Simulation summary

[PBE+D3(BJ)] ordered In₀.₇₅Ga₀.₂₅Se (P3m1), +0.5% uniaxial strain parallel to [0001] (remark: without LO-TO splitting): top zone-centre optical mode = 257 1/cm
[PBE+D3(BJ)] VSSe (P6̄m2), magnetic ordering: ferromagnetic: formation energy = -0.83 eV per atom
[vdW-DF2] ordered MgS₀.₈₇₅Se₀.₁₂₅ (P3m1): cell volume per atom = 24.7 Å3/atom
[SevenNet-l3i5 (machine-learned potential)] Ba₃TaTi₂O₉ (Cmmm), uniaxial [001] strain of +1%, laterally clamped: E_strain = 1.116 meV per atom, uniaxial normal stress (compression negative) = 2.598 GPa
[PET-OMat-S (machine-learned potential)] TiMnSi2 (Pmn21): cell volume per atom = 13.2 Å3/atom
[DFT-LDA] CsSnI₂Br (P4/mmm), (001)-plane biaxial strain: +2.4%, cell clamped out of plane (remark: without LO-TO splitting): top zone-centre optical mode = 53 1/cm
[MACE-MPA-0 (machine-learned potential)] CuBiO₂ (P3m1) (remark: without LO-TO splitting): top zone-centre optical mode = 326 1/cm
[DFT (PBEsol)] Cu₅NiSn₂ (Pmm2), uniaxial [001] strain of +2.4%, laterally clamped (remark: doubtful): E_strain = 3.600 meV per atom
[r2SCAN meta-GGA] ordered In₀.₂₅Ga₀.₇₅P₀.₅Sb₀.₅ (R3m), in the InAl₃P₂Sb₂ lattice (remark: doubtful): density of electronic states g(E) within roughly 0.2 eV on either side of the Fermi level = 0.020 states/eV per atom
[GFN1-xTB (tight binding)] ordered Ge₀.₉₃₇₅Si₀.₀₆₂₅ (Pm), -3% uniaxial strain parallel to [010]: cell volume per atom = 23.9 Å3/atom
[r2SCAN+rVV10] ordered Ta₀.₅Nb₀.₅STe (P6̄m2), ε_biax = +3% in the (0001) plane: density of electronic states g(E) within roughly 0.2 eV on either side of the Fermi level = 0.826 states/eV per atom
[GLLB-SC] WTeO6 (R-3), +2% biaxial strain in the (0001) plane: computed energy band gap = 2.96 eV
[r2SCAN meta-GGA] ordered Mg₀.₅Zn₀.₂₅Hg₀.₂₅S₀.₂₅Te₀.₇₅ (Pmm2), ε_biax = -0.5% in the (001) plane: longest Zn bond length in the first coordination shell = 2.632 angstrom, ε⊥ (normal to the (001) plane) = 0.652 %
[DFT (PBE)] ordered Sn₀.₀₆₂₅Ge₀.₅₆₂₅Si₀.₃₇₅ (P3m1), +0.5% uniaxial strain parallel to [0001]: unit-cell parameter a = 4.020 angstrom, unit-cell parameter c = 26.58 angstrom, ρ = 4.200 g/cc, average nearest-neighbor distance ⟨dNN⟩ = 2.454 angstrom, distance from germanium to the closest atom in its first coordination shell = 2.411 angstrom, longest Ge bond length in the first coordination shell = 2.572 angstrom
[DFT-LDA] ordered In₀.₂Ga₀.₄Al₀.₄P (Cm) (remark: doubtful): me* = 0.35 m₀
[PET-OMat-S+D3(BJ) (machine-learned potential)] ordered CdSe₀.₇₅Te₀.₂₅ (P3m1), +1.5% uniaxial strain parallel to [0001]: cell volume per atom = 30.3 Å3/atom
[DFT (PBEsol)] ZrBeSi (P6₃/mmc), ε_biax = -3% in the (112̄0) plane: unit-cell parameter a = 3.642 angstrom, unit-cell parameter c = 6.938 angstrom, ρ = 5.237 g/cc, average nearest-neighbor distance ⟨dNN⟩ = 2.299 angstrom, distance from zirconium to the closest atom in its first coordination shell = 2.686 angstrom, longest Zr bond length in the first coordination shell = 2.772 angstrom [lab value: unstrained ZrBeSi (filled NiAs type, P63/mmc): a = 3.71, c = 7.19 Å (X-ray diffraction), density = 4.95 g/cm³ (X-ray diffraction)]
[MACE-MPA-0 (machine-learned potential)] ordered ScIn₀.₅Ga₀.₅S₃ (P6̄m2): formation energy = -1.09 eV per atom
[r2SCAN meta-GGA] monoclinic HfO₂, ε_biax = +2.4% in the (001) plane (remark: doubtful): orientationally averaged effective hole mass (harmonic average) = 2.445 m₀, E_strain = 17.43 meV per atom
[PBEsol+D3] anti-K2NiF4-type Ba₄As₂O, ε_biax = +0.8% in the (100) plane: me* = 0.19 m₀
[r2SCAN meta-GGA] ordered InTe₀.₅Se₀.₅ (R3m): orientationally averaged effective hole mass (harmonic average) = 0.133 m₀
[r2SCAN meta-GGA] ordered Hf₀.₅Zr₀.₅O₂ (Pc): static dielectric constant ε0 = 18.8 [lab value: Hf0.5Zr0.5O2 (alloy, mixed orthorhombic/tetragonal): static permittivity = 36 (298 K, 10 nm ALD film, oxygen-rich (10 s ozone dose), 1 kHz, zero bias, small-signal capacitance)]
[r2SCAN meta-GGA] Y₄P₂O₃ (P6̄m2): ρ = 4.688 g/cc, average nearest-neighbor distance ⟨dNN⟩ = 2.424 angstrom, unit-cell parameter a = 7.175 angstrom, unit-cell parameter c = 3.700 angstrom, average O-site bond length (4 nearest neighbors) = 2.379 angstrom
[DFT (PBE)] ordered CdS₀.₈Se₀.₂ (R3m), at 6 GPa: orientationally averaged effective hole mass (harmonic average) = 0.334 m₀